{"compound": "In2MoWAs2(010) slab", "space_group": "C2/m", "system": "8.3 Å thin film", "method": "PBEsol", "surface energy σ [J/m2]": 1.1}
{"compound": "Bi2Sb2S3Te2Se", "space_group": "Cm", "method": "r²SCAN", "remark": "doubtful: it includes the strain energy of another functional's geometry", "mixing energy relative to Bi2Sb2S3Te3 and Bi2Sb2S3Se3 in the Cm structure [meV/atom]": -2.849}